Compound; Case; Theory; Remark; Result
the reaction MoCl* → Mo* + Cl* on Mo(111); -; harmonic transition-state theory on optB88-vdW//rev-vdW-DF2; the same calculation in rev-vdW-DF2 missed its lab check on barriers; "200 °C forward rate constant, log10(k/s⁻¹) 8.5; 300 °C forward rate constant, log10(k/s⁻¹) 9.2; 400 °C forward rate constant, log10(k/s⁻¹) 9.7; lg(k_rev/s⁻¹) at 300 °C, site-normalised, unit coverages 10.0"
the reaction IrF6* → IrF5* + F* on Ir(111) precovered with 7.8 Si per nm²; 1.03 nm² cell; harmonic transition-state theory on optB88-vdW//rev-vdW-DF2; "the same calculation in rev-vdW-DF2 missed its lab check on clean surfaces' barriers; the surface itself rearranges; an adsorbed state may be short-lived; it may split as it lands; may be too fast, as any rise to the separated fragments isn't counted; further bonds break past the saddle"; "200 °C forward rate constant, log10(k/s⁻¹) 12.6; 300 °C forward rate constant, log10(k/s⁻¹) 12.6; 400 °C forward rate constant, log10(k/s⁻¹) 12.6"
loss of one Cl atom from adsorbed SiCl3OCH(CH3)2 to the surface, forming SiCl2OCH(CH3)2* and Cl*, on Si-terminated TiSi2 (C54) (111); -; harmonic transition-state theory on RPBE//rev-vdW-DF2; the reactant is unbound in this method, so this means little; "200 °C forward rate constant, log10(k/s⁻¹) 2.3; 300 °C forward rate constant, log10(k/s⁻¹) 4.1; 400 °C forward rate constant, log10(k/s⁻¹) 5.4"
reaction Ru(PhEt)* → Ru(cyclo[C(CH2CH2)CHCHCHCHCH])* + H* on Ru(10-15); PhEt: ethylbenzene; harmonic transition-state theory on r2SCAN+rVV10//rev-vdW-DF2; the same calculation in rev-vdW-DF2 missed its lab check on barriers; "200 °C forward rate constant, log10(k/s⁻¹) 8.8; 300 °C forward rate constant, log10(k/s⁻¹) 9.4; 400 °C forward rate constant, log10(k/s⁻¹) 9.9; lg(k_rev/s⁻¹) at 300 °C, site-normalised, unit coverages 5.7"
dissociation of adsorbed CH3CHOH into adsorbed CH2CHOH and H on Rh(111); -; harmonic transition-state theory on optB88-vdW//rev-vdW-DF2; the same calculation in rev-vdW-DF2 missed its lab check on barriers; "200 °C forward rate constant, log10(k/s⁻¹) 7.3; 300 °C forward rate constant, log10(k/s⁻¹) 8.2; 400 °C forward rate constant, log10(k/s⁻¹) 8.9; lg(k_rev/s⁻¹) at 300 °C, site-normalised, unit coverages 6.7"
the reaction CH3C(CH)OH* → CH3C(CH)O* + H* on Al-terminated RuAl(100); -; harmonic transition-state theory on rev-vdW-DF2; this method missed its lab check on barriers; "200 °C forward rate constant, log10(k/s⁻¹) 10.1; 300 °C forward rate constant, log10(k/s⁻¹) 10.5; 400 °C forward rate constant, log10(k/s⁻¹) 10.8; lg(k_rev/s⁻¹) at 300 °C, site-normalised, unit coverages 1.5"
formation of SiI3* and iPr-amd* from SiI3N(C(CH3)(NCH(CH3)2))(CH(CH3)2)* on the NiSi(111) surface terminated by Ni and Si atoms; iPr-amd: N,N'-diisopropylacetamidinate; harmonic transition-state theory on rev-vdW-DF2; "this method missed its lab check on barriers; a lower, chelated state may have been missed; only an estimate, as no saddle converged"; "200 °C forward rate constant, log10(k/s⁻¹) 13.0; 300 °C forward rate constant, log10(k/s⁻¹) 13.1; 400 °C forward rate constant, log10(k/s⁻¹) 13.1"
reaction CHNH2* → CHNH* + H* on Si-terminated ZrSi2(021) (axes c < a < b); -; harmonic transition-state theory on optB88-vdW//rev-vdW-DF2; the same calculation in rev-vdW-DF2 missed its lab check on barriers; "200 °C forward rate constant, log10(k/s⁻¹) 6.0; 300 °C forward rate constant, log10(k/s⁻¹) 7.2; 400 °C forward rate constant, log10(k/s⁻¹) 8.1; lg(k_rev/s⁻¹) at 300 °C, site-normalised, unit coverages 3.0"
dissociation step *CC(O)C(O)O → *CCO + *CO2 on the (111) facet of Cu; -; harmonic transition-state theory on r2SCAN+rVV10//rev-vdW-DF2; the same calculation in rev-vdW-DF2 missed its lab check on barriers; "200 °C forward rate constant, log10(k/s⁻¹) 12.4; 300 °C forward rate constant, log10(k/s⁻¹) 12.6; 400 °C forward rate constant, log10(k/s⁻¹) 12.8; lg(k_rev/s⁻¹) at 300 °C, site-normalised, unit coverages -2.6"
elementary step Al(C2H5)3Br* → Al(C2H5)2Br* + C2H5* on Al3Sc(111) with mixed Al/Sc termination; -; harmonic transition-state theory on RPBE//rev-vdW-DF2; DFT didn't follow the whole path; "200 °C forward rate constant, log10(k/s⁻¹) 7.4; 300 °C forward rate constant, log10(k/s⁻¹) 8.1; 400 °C forward rate constant, log10(k/s⁻¹) 8.7; lg(k_rev/s⁻¹) at 300 °C, site-normalised, unit coverages 5.9"
the reaction SiCl2N(C(CH3)(NCH3))(CH3)* → SiClN(C(CH3)(NCH3))(CH3)* + Cl* on Si-terminated MnP-type RhSi(011) (axes b < a < c); -; harmonic transition-state theory on r2SCAN+rVV10//rev-vdW-DF2; the same calculation in rev-vdW-DF2 missed its lab check on barriers; "200 °C forward rate constant, log10(k/s⁻¹) 11.3; 300 °C forward rate constant, log10(k/s⁻¹) 11.5; 400 °C forward rate constant, log10(k/s⁻¹) 11.7; lg(k_rev/s⁻¹) at 300 °C, site-normalised, unit coverages 6.1"
TaCl4* dissociation to TaCl3* + Cl* over ε-TaN(10-11) with N termination; -; harmonic transition-state theory on optB88-vdW//rev-vdW-DF2; the same calculation in rev-vdW-DF2 missed its lab check on barriers; "200 °C forward rate constant, log10(k/s⁻¹) 10.7; 300 °C forward rate constant, log10(k/s⁻¹) 11.1; 400 °C forward rate constant, log10(k/s⁻¹) 11.3; lg(k_rev/s⁻¹) at 300 °C, site-normalised, unit coverages 4.2"
the reaction cyclo[CH2CH2CH2CHCH]* → cyclo[CH2CH2CHCHCH]* + H* on Co(0001); -; harmonic transition-state theory on rev-vdW-DF2; this method missed its lab check on barriers; "200 °C forward rate constant, log10(k/s⁻¹) 9.8; 300 °C forward rate constant, log10(k/s⁻¹) 10.4; 400 °C forward rate constant, log10(k/s⁻¹) 10.8; lg(k_rev/s⁻¹) at 300 °C, site-normalised, unit coverages 8.6; log10 of the probability of reaction per surface impingement from the gas at 300 °C 0.0"